Pd₂PtTi (space group P4/mmm) | PBEsol | frequency of the lowest Γ-point optical mode (negative values denote imaginary frequencies): 123.7 cm⁻¹ | phonon-limited basal-plane resistivity at 300 K: 10.38 uOhm cm | 300 K lattice-scattering resistivity along c: 10.21 uOhm cm | λ_e-ph: 0.063 | mean free path of electrons at 300 K: 54.36 nm
HgNaSbTe₄ (space group I4̄) | r²SCAN | frequency of the lowest Γ-point optical mode (negative values denote imaginary frequencies): 19.24 cm⁻¹
Mg₇S₃SeTe₃ (space group R3m) | r²SCAN | frequency of the lowest Γ-point optical mode (negative values denote imaginary frequencies): 24.38 cm⁻¹
TiSn₂S₃Se₃ (space group P3m1), at a pressure of 2 GPa | r2SCAN+D3(BJ) | frequency of the lowest Γ-point optical mode (negative values denote imaginary frequencies): 26.05 cm⁻¹
Ti₂ZrSe₆ (space group R3̄), (0001)-plane biaxial strain: +1.5% | r2SCAN+D3(BJ) | frequency of the lowest Γ-point optical mode (negative values denote imaginary frequencies): 69.32 cm⁻¹
ZnPtHfMg (space group F4̄3m) | optPBE-vdW | frequency of the lowest Γ-point optical mode (negative values denote imaginary frequencies): 92.95 cm⁻¹
MnCd₂S₃ (space group P6₃mc), (112̄0)-plane biaxial strain: +2% | r²SCAN (remark: not the ground state) | frequency of the lowest Γ-point optical mode (negative values denote imaginary frequencies): 26.34 cm⁻¹
PtAg₅ (space group Cmmm) | SevenNet-0 (machine-learned potential) | frequency of the lowest Γ-point optical mode (negative values denote imaginary frequencies): 83.00 cm⁻¹
PtTa₇ (space group I4/mmm), -1.5% axial strain in the [100] direction | EAM (force field) | frequency of the lowest Γ-point optical mode (negative values denote imaginary frequencies): 81.33 cm⁻¹
Zn₃SeTe₂ (space group P6₃mc) | SOGGA | frequency of the lowest Γ-point optical mode (negative values denote imaginary frequencies): 18.02 cm⁻¹
B1 TiC, -1% axial strain in the [111] direction | GFN1-xTB (tight binding) | frequency of the lowest Γ-point optical mode (negative values denote imaginary frequencies): 382.2 cm⁻¹
NaAl2S3I (space group Cm), -0.75% biaxial strain in the (001) plane | r²SCAN | frequency of the lowest Γ-point optical mode (negative values denote imaginary frequencies): 39.46 cm⁻¹ | ε_∞ (isotropic average): 3.719 | long-wavelength index of refraction (isotropic average): 1.928
NaRbH₂I₄ (space group I222) | MACE-MPA-0 (machine-learned potential) | frequency of the lowest Γ-point optical mode (negative values denote imaginary frequencies): 28.75 cm⁻¹
GaAgSc (space group P6̄m2), +1.5% [11̄00] uniaxial strain, lateral dimensions fixed | PET-MAD-S 1.6 (machine-learned potential) | frequency of the lowest Γ-point optical mode (negative values denote imaginary frequencies): 75.79 cm⁻¹
AlIn₄PAs₄ (space group Imm2), at a pressure of 3 GPa | CHGNet 0.3.0 (machine-learned potential) | frequency of the lowest Γ-point optical mode (negative values denote imaginary frequencies): -27.00 cm⁻¹
Ge₃Sb₄ (space group Fd3̄m) | PET-OMat-S (machine-learned potential) | frequency of the lowest Γ-point optical mode (negative values denote imaginary frequencies): -44.67 cm⁻¹
MgTe (space group R3̄m), (0001)-plane biaxial strain: +0.5% | MACE-MPA-0+D3(BJ) (machine-learned potential) | frequency of the lowest Γ-point optical mode (negative values denote imaginary frequencies): 62.81 cm⁻¹
Ga₂In₅P₅As₂ (space group R3m), at a pressure of 3 GPa | HSE06 | frequency of the lowest Γ-point optical mode (negative values denote imaginary frequencies): 31.05 cm⁻¹
SrLa2TiO6 (space group C2/m) | MACE-MPA-0 (machine-learned potential) | frequency of the lowest Γ-point optical mode (negative values denote imaginary frequencies): -62.59 cm⁻¹
NaAu2Cl3 (space group I4/mmm) | PBEsol | frequency of the lowest Γ-point optical mode (negative values denote imaginary frequencies): -47.51 cm⁻¹
CoRhMnSi (space group F4̄3m) | MACE-MPA-0 (machine-learned potential) | frequency of the lowest Γ-point optical mode (negative values denote imaginary frequencies): 191.6 cm⁻¹
Mo2CuRh (space group Pmm2) | PBEsol | frequency of the lowest Γ-point optical mode (negative values denote imaginary frequencies): 99.49 cm⁻¹ | λ_e-ph: 0.554 | mean free path of electrons at 300 K: 4.595 nm
Hf₄Mg₂CN (space group P3̄m1) | HSE06 | frequency of the lowest Γ-point optical mode (negative values denote imaginary frequencies): 35.40 cm⁻¹
CuNa₂As (space group Cmcm), -1% axial strain in the [001] direction | PBEsol | frequency of the lowest Γ-point optical mode (negative values denote imaginary frequencies): 94.04 cm⁻¹
InP (space group P4₂/mnm) | r²SCAN | frequency of the lowest Γ-point optical mode (negative values denote imaginary frequencies): 20.34 cm⁻¹
awaruite (FeNi₃), -2% axial strain in the [110] direction | EAM (force field) | frequency of the lowest Γ-point optical mode (negative values denote imaginary frequencies): 204.0 cm⁻¹
ZrHfGe₂As₂ (space group P4mm) | PBEsol | frequency of the lowest Γ-point optical mode (negative values denote imaginary frequencies): 86.10 cm⁻¹
Zn₃STe₂ (space group Imm2) | BEEF-vdW | frequency of the lowest Γ-point optical mode (negative values denote imaginary frequencies): 26.33 cm⁻¹
Cd₄HgSeTe₄ (space group R3m), (0001) plane strained biaxially by +1.5%, remaining dimensions unchanged | PBEsol | frequency of the lowest Γ-point optical mode (negative values denote imaginary frequencies): 18.94 cm⁻¹
Mg₃CdTe₄ (space group Pmm2) | PBEsol+D3(BJ) | frequency of the lowest Γ-point optical mode (negative values denote imaginary frequencies): 32.73 cm⁻¹ | ε_∞ (isotropic average): 6.221 | long-wavelength index of refraction (isotropic average): 2.494
InZn₃AgO₅ (space group P1) | PBEsol | frequency of the lowest Γ-point optical mode (negative values denote imaginary frequencies): 42.21 cm⁻¹
Mg₅Cd₂S₇ (space group R3m) | PBEsol | frequency of the lowest Γ-point optical mode (negative values denote imaginary frequencies): 26.09 cm⁻¹ | ε_∞ (isotropic average): 4.662 | long-wavelength index of refraction (isotropic average): 2.159 | double refraction (n_e − n_o): -0.020